Computed values

low-density a-InGaZnO4 model with ρ = 4.75 g·cm⁻³, In atom (bonded to 5 O at 2.10 to 2.26 Å), no defects, quench #1; HSE06 on r²SCAN geometries (remark: such values missed their lab check, which had only other elements; a learned potential made the glass); quadrupole coupling C_Q of ¹¹⁵In: 260 MHz
α-quartz silica (No. 154), As_Si-F_i, charge -1, spin 1/2, about C1 symmetry, nucleus: Si with 4 O at 1.59 to 1.63 Å, 3.04 Å from the atom with the most spin; HSE (remark: this charge is never the stable one; the isotropic part lacks core polarization); isotropic ²⁹Si hyperfine coupling a: 8.41 MHz; axial ²⁹Si hyperfine coupling b (A∥ = a + 2b): 0.59 MHz